| crystal | space group | method | result |
|---|---|---|---|
| ThCo5 | P6/mmm | r²SCAN+SOC | orbital moments (spins along c, Th) -0.046 μB; orbital moments (spins along a, Th) -0.032 μB |
| ZrRh5Si | P4/mmm | r2SCAN | elastic constant (C11) 335 GPa; elastic constant (C12) 162 GPa; elastic constant (C13) 173 GPa; elastic constant (C33) 339 GPa; elastic constant (C44) 103 GPa; elastic constant (C66) 141 GPa |
| Li2Ge3Br8 | C2/m | r²SCAN+rVV10 shifted to the HSE06 gap | onset of direct absorption at 1 per μm 3.40 eV; theoretical onset above band gap 0.13 eV; onset of direct absorption at 10 per μm 3.84 eV; direct absorption at 589 nm 0.00 per μm; efficiency of an ideal solar cell 0.5 μm thick by direct absorption 1.7 % |
| C6H7N3O | C2/c | r²SCAN+rVV10 shifted to the HSE06 gap | onset of direct absorption at 1 per μm 4.13 eV; theoretical onset above band gap 0.02 eV; onset of direct absorption at 10 per μm 4.30 eV; direct absorption at 589 nm 0.00 per μm; efficiency of an ideal solar cell 0.5 μm thick by direct absorption 0.0 % |
| SrPd2P2 | I4/mmm | r2SCAN | interband ε2 (3 eV) 8.5; interband ε2 (5 eV) 6.4 |
| Co2Ni9Ir | P4/mmm | r2SCAN | states at the Fermi level per eV per atom of its element (Co 3d) 1.10; states at the Fermi level per eV per atom of its element (Ni 3d) 1.02; states at the Fermi level per eV per atom of its element (Ir 5d) 1.00 |
| BaPdIn5 | P4/mmm | r2SCAN | resistivity times mean free path along worst axis 20.5 ×10⁻¹⁶ Ω m² |
| C8H14N2O9Sr | C2/c | r²SCAN+rVV10 | theoretical least direct gap slope with log volume -1.46 eV; hydrostatic bulk modulus 25.2 GPa |